DFT results

rock-salt CsBr, biaxial ε$_{∥}$ = -3%, (001) plane by PBE+D4 => lowest zone-centre optic mode frequency (negative when imaginary) 62.71 cm⁻¹